Calculations on Ta incorporated on the Hf sublattice complexed with an O self-interstitial in hafnium zirconate (Pc, No. 7) (polar orthorhombic phase, Hf and Zr in alternate (001) planes, charge -2, spin 1/2, about C1 symmetry, nucleus: Zr with 7 O at 2.03 to 2.30 Å, 3.42 Å from the atom with the most spin) with r²SCAN on HSE06 geometries (remark: not checked against measurements) yield a ⁹¹Zr nuclear quadrupole coupling constant (NQCC) of 32.9 MHz.
With PBEsol on HSE06 geometries, we obtain for Sc incorporated on the Zr sublattice complexed with an O vacancy in monoclinic zirconium(IV) oxide (P21/c, No. 14) (charge +2, spin 1/2, on the O site with 3 Zr at a mean 2.09 Å, about C1 symmetry, nucleus: Zr with 7 O at 2.03 to 2.27 Å, 2.22 Å from the atom with the most spin) (remark: the sign means little, as η is near 1) a ⁹¹Zr nuclear quadrupole coupling constant (NQCC) of 19.0 MHz.
Calculations on Al incorporated on the Si sublattice complexed with an O vacancy in zircon-type ZrSiO4 (charge +2, spin 1/2, about C1 symmetry, nucleus: Zr with 8 O at 2.13 to 2.32 Å, 4.73 Å from the atom with the most spin) with r²SCAN on HSE06 geometries yield a ⁹¹Zr nuclear quadrupole coupling constant (NQCC) of -24.0 MHz and a N↑ − N↓ in the atom's Voronoi cell of 0.001 electrons.
Calculations on Ba on Hf's site next to Zr on Hf's site in monoclinic HfO2 (P21/c) (charge -1, spin 1/2, about C1 symmetry, nucleus: Zr with 7 O at 1.93 to 2.28 Å, part of the defect, 4.68 Å from the atom with the most spin) with PBEsol on HSE06 geometries (remark: this charge is never the stable one) yield a ⁹¹Zr nuclear quadrupole coupling constant (NQCC) of 40.1 MHz and a N↑ − N↓ in the atom's Voronoi cell of 0.000 electrons.
Calculations on Li on Ga's site next to Zr on Ga's site in β-Ga2O3 (C2/m) (charge +1, spin 1, on the Ga site with 4 O at a mean 1.84 Å and the Ga site with 6 O at a mean 2.00 Å, about C1 symmetry, nucleus: Zr with 6 O at 2.03 to 2.17 Å, part of the defect, 4.85 Å from the atom with the most spin) with DFT-HSE06 (remark: the sign means little, as η is near 1) yield a ⁹¹Zr nuclear quadrupole coupling constant (NQCC) of -35.8 MHz and a ηQ of 0.92.